Task: estimate the scalar-relativistic MP2 result for the Br–Zr pair (neutral atoms, isolated) (lowest electronic state found, relative to the separate atoms) (remark: not checked against measurements; less sure, as one determinant describes the pair poorly).
Answer: pair potential V(r) at r = 2 Å -1.731 eV and pair potential V(r) at r = 2.2 Å -3.618 eV

Task: estimate the scalar-relativistic LDA result for the Si–Se pair (neutral atoms, isolated) (lowest electronic state found, relative to the separate atoms) (remark: not checked against measurements).
Answer: pair potential V(r) at r = 1.8 Å -5.432 eV and pair potential V(r) at r = 2 Å -6.631 eV

Task: estimate the scalar-relativistic LDA result for an isolated pair of neutral N and Ne atoms (lowest electronic state found, relative to the separate atoms) (remark: not checked against measurements).
Answer: pair potential V(r) at r = 1.3 Å 4.920 eV, pair potential V(r) at r = 1.4 Å 3.961 eV, pair potential V(r) at r = 1.5 Å 3.385 eV, pair potential V(r) at r = 1.6 Å 2.234 eV, pair potential V(r) at r = 1.8 Å 0.926 eV and pair potential V(r) at r = 2 Å 0.347 eV

Task: estimate the scalar-relativistic MP2 result for the Ne–Hf pair (neutral atoms, isolated) (lowest electronic state found, relative to the separate atoms) (remark: not checked against measurements; lacks spin-orbit coupling, which matters here).
Answer: pair potential V(r) at r = 1 Å 74.86 eV, pair potential V(r) at r = 1.1 Å 48.50 eV, pair potential V(r) at r = 1.2 Å 31.43 eV, pair potential V(r) at r = 1.3 Å 20.34 eV, pair potential V(r) at r = 1.4 Å 13.20 eV and pair potential V(r) at r = 1.5 Å 8.686 eV

Task: estimate the scalar-relativistic r2SCAN result for the S–Ba pair (neutral atoms, isolated) (lowest electronic state found, relative to the separate atoms) (remark: not checked against measurements).
Answer: pair potential V(r) at r = 0.25 Å 9224.2 eV, pair potential V(r) at r = 0.3 Å 6112.6 eV, pair potential V(r) at r = 0.35 Å 4116.6 eV, pair potential V(r) at r = 0.4 Å 2883.6 eV, pair potential V(r) at r = 0.45 Å 2096.0 eV and pair potential V(r) at r = 0.5 Å 1571.0 eV

Q: What does scalar-relativistic MP2 give for the Mg–Se pair (neutral atoms, isolated) (lowest electronic state found, relative to the separate atoms) (remark: not checked against measurements)?
A: The pair potential V(r) at r = 1.1 Å is 45.22 eV, the pair potential V(r) at r = 1.2 Å is 30.78 eV, the pair potential V(r) at r = 1.3 Å is 20.84 eV, the pair potential V(r) at r = 1.4 Å is 13.71 eV, the pair potential V(r) at r = 1.5 Å is 8.531 eV and the pair potential V(r) at r = 1.6 Å is 4.805 eV.

Task: estimate the scalar-relativistic LDA result for an isolated pair of neutral Ar and Ti atoms (lowest electronic state found, relative to the separate atoms) (remark: not checked against measurements).
Answer: pair potential V(r) at r = 0.2 Å 7667.5 eV, pair potential V(r) at r = 0.25 Å 4919.0 eV, pair potential V(r) at r = 0.3 Å 3241.4 eV, pair potential V(r) at r = 0.35 Å 2216.1 eV, pair potential V(r) at r = 0.4 Å 1571.6 eV and pair potential V(r) at r = 0.45 Å 1142.9 eV

Q: What does scalar-relativistic r2SCAN give for the Li–Se pair (neutral atoms, isolated) (lowest electronic state found, relative to the separate atoms) (remark: not checked against measurements)?
A: The pair potential V(r) at r = 0.8 Å is 52.61 eV, the pair potential V(r) at r = 0.9 Å is 34.33 eV, the pair potential V(r) at r = 1 Å is 23.15 eV, the pair potential V(r) at r = 1.1 Å is 15.63 eV, the pair potential V(r) at r = 1.2 Å is 10.24 eV and the pair potential V(r) at r = 1.3 Å is 6.330 eV.

Q: What does scalar-relativistic r2SCAN give for the Be–Hf pair (neutral atoms, isolated) (lowest electronic state found, relative to the separate atoms) (remark: not checked against measurements)?
A: The pair potential V(r) at r = 0.15 Å is 8588.5 eV, the pair potential V(r) at r = 0.2 Å is 4739.4 eV, the pair potential V(r) at r = 0.25 Å is 2867.3 eV, the pair potential V(r) at r = 0.3 Å is 1864.4 eV, the pair potential V(r) at r = 0.35 Å is 1269.4 eV and the pair potential V(r) at r = 0.4 Å is 887.4 eV.

Task: estimate the scalar-relativistic PBE0 result for the Sr–I pair (neutral atoms, isolated) (lowest electronic state found, relative to the separate atoms) (remark: not checked against measurements).
Answer: pair potential V(r) at r = 0.35 Å 7987.7 eV, pair potential V(r) at r = 0.4 Å 5489.9 eV, pair potential V(r) at r = 0.45 Å 3912.2 eV, pair potential V(r) at r = 0.5 Å 2895.2 eV, pair potential V(r) at r = 0.6 Å 1689.1 eV and pair potential V(r) at r = 0.7 Å 1009.8 eV

Q: What does scalar-relativistic LDA give for an isolated pair of neutral Ga and Ge atoms (lowest electronic state found, relative to the separate atoms) (remark: not checked against measurements)?
A: The pair potential V(r) at r = 0.25 Å is 10088.7 eV, the pair potential V(r) at r = 0.3 Å is 6654.4 eV, the pair potential V(r) at r = 0.35 Å is 4392.9 eV, the pair potential V(r) at r = 0.4 Å is 2997.7 eV, the pair potential V(r) at r = 0.45 Å is 2132.5 eV and the pair potential V(r) at r = 0.5 Å is 1557.1 eV.

Q: What does scalar-relativistic r2SCAN give for an isolated pair of neutral As and Pb atoms (lowest electronic state found, relative to the separate atoms) (remark: not checked against measurements; lacks spin-orbit coupling, which matters here)?
A: The pair potential V(r) at r = 1.8 Å is 4.315 eV, the pair potential V(r) at r = 2 Å is -0.134 eV and the pair potential V(r) at r = 2.2 Å is -1.805 eV.

Q: What does scalar-relativistic r2SCAN give for the Pd–Sb pair (neutral atoms, isolated) (lowest electronic state found, relative to the separate atoms) (remark: not checked against measurements)?
A: The pair potential V(r) at r = 0.8 Å is 651.4 eV, the pair potential V(r) at r = 0.9 Å is 408.9 eV, the pair potential V(r) at r = 1 Å is 263.5 eV, the pair potential V(r) at r = 1.1 Å is 171.5 eV, the pair potential V(r) at r = 1.2 Å is 110.2 eV and the pair potential V(r) at r = 1.3 Å is 69.64 eV.

Q: What does scalar-relativistic r2SCAN give for the P–Cd pair (neutral atoms, isolated) (lowest electronic state found, relative to the separate atoms) (remark: not checked against measurements)?
A: The pair potential V(r) at r = 1.2 Å is 45.67 eV, the pair potential V(r) at r = 1.3 Å is 30.25 eV, the pair potential V(r) at r = 1.4 Å is 20.09 eV, the pair potential V(r) at r = 1.5 Å is 13.25 eV, the pair potential V(r) at r = 1.6 Å is 8.589 eV and the pair potential V(r) at r = 1.8 Å is 3.283 eV.

Q: What does scalar-relativistic CCSD(T) give for the Cu–Hg pair (neutral atoms, isolated) (lowest electronic state found, relative to the separate atoms) (remark: not checked against measurements)?
A: The pair potential V(r) at r = 0.8 Å is 482.9 eV, the pair potential V(r) at r = 0.9 Å is 297.0 eV, the pair potential V(r) at r = 1 Å is 188.0 eV, the pair potential V(r) at r = 1.1 Å is 120.8 eV, the pair potential V(r) at r = 1.2 Å is 77.84 eV and the pair potential V(r) at r = 1.3 Å is 49.89 eV.

Task: estimate the scalar-relativistic r2SCAN result for the Rb–La pair (neutral atoms, isolated) (lowest electronic state found, relative to the separate atoms) (remark: not checked against measurements).
Answer: pair potential V(r) at r = 0.35 Å 8101.3 eV, pair potential V(r) at r = 0.4 Å 5534.6 eV, pair potential V(r) at r = 0.45 Å 3943.8 eV, pair potential V(r) at r = 0.5 Å 2915.7 eV, pair potential V(r) at r = 0.6 Å 1691.1 eV and pair potential V(r) at r = 0.7 Å 995.3 eV

Q: What does scalar-relativistic CCSD(T) give for the V–Ge pair (neutral atoms, isolated) (lowest electronic state found, relative to the separate atoms) (remark: not checked against measurements; less sure, as one determinant describes the pair poorly)?
A: The pair potential V(r) at r = 1.2 Å is 40.48 eV, the pair potential V(r) at r = 1.3 Å is 25.55 eV and the pair potential V(r) at r = 2.2 Å is -1.312 eV.

Q: What does scalar-relativistic r2SCAN give for an isolated neutral Ne–Ne atom pair (lowest electronic state found, relative to the separate atoms) (remark: this method missed its lab check on noble gases' repulsion below 80 eV)?
A: The pair potential V(r) at r = 0.1 Å is 7646.8 eV, the pair potential V(r) at r = 0.125 Å is 5365.9 eV, the pair potential V(r) at r = 0.15 Å is 3960.5 eV, the pair potential V(r) at r = 0.2 Å is 2396.4 eV, the pair potential V(r) at r = 0.25 Å is 1569.9 eV and the pair potential V(r) at r = 0.3 Å is 1060.8 eV.

Q: What does scalar-relativistic Hartree-Fock give for the In–Os pair (neutral atoms, isolated) (lowest electronic state found, relative to the separate atoms) (remark: not checked against measurements; lacks spin-orbit coupling, which matters here)?
A: The pair potential V(r) at r = 1.8 Å is 11.13 eV, the pair potential V(r) at r = 2 Å is 4.723 eV, the pair potential V(r) at r = 2.2 Å is 1.484 eV and the pair potential V(r) at r = 2.4 Å is 0.104 eV.

Q: What does scalar-relativistic PBE0 give for the Zn–Sr pair (neutral atoms, isolated) (lowest electronic state found, relative to the separate atoms) (remark: not checked against measurements)?
A: The pair potential V(r) at r = 0.25 Å is 11524.9 eV, the pair potential V(r) at r = 0.3 Å is 7440.2 eV, the pair potential V(r) at r = 0.35 Å is 4969.5 eV, the pair potential V(r) at r = 0.4 Å is 3473.5 eV, the pair potential V(r) at r = 0.45 Å is 2479.5 eV and the pair potential V(r) at r = 0.5 Å is 1810.7 eV.

Q: What does scalar-relativistic MP2 give for the Ni–Ba pair (neutral atoms, isolated) (lowest electronic state found, relative to the separate atoms) (remark: not checked against measurements; far from CCSD(T), as second order isn't enough)?
A: The pair potential V(r) at r = 1.5 Å is 9.863 eV, the pair potential V(r) at r = 1.6 Å is 4.149 eV, the pair potential V(r) at r = 1.8 Å is -1.569 eV and the pair potential V(r) at r = 2 Å is -3.416 eV.

Task: estimate the scalar-relativistic r2SCAN result for the C–Tc pair (neutral atoms, isolated) (lowest electronic state found, relative to the separate atoms) (remark: not checked against measurements; r2SCAN's free Tc atom has a configuration that isn't the lowest in CCSD(T)).
Answer: pair potential V(r) at r = 1.3 Å -1.133 eV and pair potential V(r) at r = 1.4 Å -4.082 eV

Q: What does scalar-relativistic ωB97M-V give for the V–Cs pair (neutral atoms, isolated) (lowest electronic state found, relative to the separate atoms) (remark: not checked against measurements)?
A: The pair potential V(r) at r = 0.7 Å is 647.6 eV, the pair potential V(r) at r = 0.8 Å is 409.3 eV, the pair potential V(r) at r = 0.9 Å is 269.5 eV, the pair potential V(r) at r = 1 Å is 178.4 eV, the pair potential V(r) at r = 1.1 Å is 117.5 eV and the pair potential V(r) at r = 1.2 Å is 79.46 eV.

Q: What does scalar-relativistic Hartree-Fock give for the C–Sr pair (neutral atoms, isolated) (lowest electronic state found, relative to the separate atoms) (remark: not checked against measurements)?
A: The pair potential V(r) at r = 0.4 Å is 958.9 eV, the pair potential V(r) at r = 0.45 Å is 696.5 eV, the pair potential V(r) at r = 0.5 Å is 519.0 eV, the pair potential V(r) at r = 0.6 Å is 306.7 eV, the pair potential V(r) at r = 0.7 Å is 189.4 eV and the pair potential V(r) at r = 0.8 Å is 117.1 eV.

Task: estimate the scalar-relativistic Hartree-Fock result for the C–Br pair (neutral atoms, isolated) (lowest electronic state found, relative to the separate atoms) (remark: not checked against measurements).
Answer: pair potential V(r) at r = 0.9 Å 66.49 eV, pair potential V(r) at r = 1 Å 39.99 eV, pair potential V(r) at r = 1.1 Å 23.19 eV, pair potential V(r) at r = 1.2 Å 12.76 eV, pair potential V(r) at r = 1.3 Å 6.396 eV and pair potential V(r) at r = 1.4 Å 2.592 eV

Q: What does scalar-relativistic LDA give for the Li–Be pair (neutral atoms, isolated) (lowest electronic state found, relative to the separate atoms) (remark: not checked against measurements)?
A: The pair potential V(r) at r = 1.2 Å is 5.276 eV, the pair potential V(r) at r = 1.3 Å is 3.931 eV, the pair potential V(r) at r = 1.4 Å is 2.835 eV, the pair potential V(r) at r = 1.5 Å is 1.966 eV, the pair potential V(r) at r = 1.6 Å is 1.297 eV and the pair potential V(r) at r = 1.8 Å is 0.438 eV.

Q: What does scalar-relativistic ωB97M-V give for the Mo–W pair (neutral atoms, isolated) (lowest electronic state found, relative to the separate atoms) (remark: not checked against measurements; lacks spin-orbit coupling, which matters here)?
A: The pair potential V(r) at r = 1.8 Å is -1.580 eV and the pair potential V(r) at r = 2 Å is -2.800 eV.

Q: What does scalar-relativistic LDA give for the He–S pair (neutral atoms, isolated) (lowest electronic state found, relative to the separate atoms) (remark: not checked against measurements)?
A: The pair potential V(r) at r = 0.6 Å is 62.60 eV, the pair potential V(r) at r = 0.7 Å is 34.64 eV, the pair potential V(r) at r = 0.8 Å is 19.21 eV, the pair potential V(r) at r = 0.9 Å is 10.69 eV, the pair potential V(r) at r = 1 Å is 6.023 eV and the pair potential V(r) at r = 1.1 Å is 3.501 eV.

Task: estimate the scalar-relativistic Hartree-Fock result for the Ga–Rb pair (neutral atoms, isolated) (lowest electronic state found, relative to the separate atoms) (remark: not checked against measurements).
Answer: pair potential V(r) at r = 1.2 Å 63.95 eV, pair potential V(r) at r = 1.3 Å 44.56 eV, pair potential V(r) at r = 1.4 Å 31.39 eV, pair potential V(r) at r = 1.5 Å 22.39 eV, pair potential V(r) at r = 1.6 Å 16.18 eV and pair potential V(r) at r = 1.8 Å 8.778 eV

Q: What does scalar-relativistic MP2 give for the S–Rh pair (neutral atoms, isolated) (lowest electronic state found, relative to the separate atoms) (remark: not checked against measurements)?
A: The pair potential V(r) at r = 0.7 Å is 456.9 eV, the pair potential V(r) at r = 0.8 Å is 280.4 eV, the pair potential V(r) at r = 0.9 Å is 167.1 eV, the pair potential V(r) at r = 1 Å is 98.94 eV, the pair potential V(r) at r = 1.1 Å is 58.53 eV and the pair potential V(r) at r = 1.2 Å is 34.20 eV.

Q: What does scalar-relativistic PBE0 give for the Ca–Tc pair (neutral atoms, isolated) (lowest electronic state found, relative to the separate atoms) (remark: not checked against measurements)?
A: The pair potential V(r) at r = 1.2 Å is 45.26 eV, the pair potential V(r) at r = 1.3 Å is 28.05 eV, the pair potential V(r) at r = 1.4 Å is 16.95 eV, the pair potential V(r) at r = 1.5 Å is 9.907 eV, the pair potential V(r) at r = 1.6 Å is 5.606 eV and the pair potential V(r) at r = 1.8 Å is 1.564 eV.

Q: What does scalar-relativistic LDA give for the Mn–As pair (neutral atoms, isolated) (lowest electronic state found, relative to the separate atoms) (remark: not checked against measurements)?
A: The pair potential V(r) at r = 1.2 Å is 37.69 eV, the pair potential V(r) at r = 1.3 Å is 22.89 eV, the pair potential V(r) at r = 1.4 Å is 12.95 eV, the pair potential V(r) at r = 1.5 Å is 6.575 eV, the pair potential V(r) at r = 1.6 Å is 2.565 eV and the pair potential V(r) at r = 1.8 Å is -1.333 eV.